LiIn2N2 (P63/mmc)
functional: HSE06
calculated minimum direct energy gap: 1.13 eV

KSc$_{3}$Zr$_{2}$S$_{6}$ (R$\bar{3}$m, rhombohedral)
functional: r2SCAN
Wulff-averaged surface energy: 0.65 J/m2
surface area fraction of the dominant form on the equilibrium crystal shape: 47 %
flatness of the Wulff polyhedron: 1.25
degree of elongation of the equilibrium particle shape: 1
particle sphericity from the Wulff construction: 0.87
formation energy of a 5 nm nanoparticle: -1.780 eV per atom

RuPd$_{4}$Al$_{4}$Sn$_{2}$ (P$\bar{3}$m1, trigonal)
functional: r2SCAN
ρ: 8.13 g/cm³
energy relative to competing phases: 127 meV per atom
E$_{coh}$ per atom: 4.59 eV per atom
density of states at the Fermi level: 0.49 per eV per atom

Mg$_{16}$Hf$_{15}$CoB$_{64}$ (P6/mmm, hexagonal)
functional: r2SCAN
remark: the magnetic order is undecided
largest atom-resolved magnetic moment: 2.03 Bohr magnetons
volume magnetization μ$_{0M}$: 0.03 T
magnitude of the spin polarisation of the Fermi-level density of states: 4 %

beta-NaVO$_{3}$ (Pnma, orthorhombic)
functional: r²SCAN+U
magnetization M: 0.00 Bohr magnetons per atom

RbSc$_{4}$TiB$_{8}$O$_{2}$ (R$\bar{3}$m, rhombohedral)
functional: r²SCAN+rVV10
bulk elastic modulus: 176 GPa

NaRuO4 (I41/a)
functional: r2SCAN
largest atom-resolved magnetic moment: 0.35 Bohr magnetons
volume magnetization μ$_{0M}$: 0.00 T

MgHfZr4N6 (Cmmm)
functional: r2SCAN
ρ: 7.69 g/cm³
energy relative to competing phases: 16 meV per atom
E$_{coh}$ per atom: 6.81 eV per atom
density of states at the Fermi level: 0.22 per eV per atom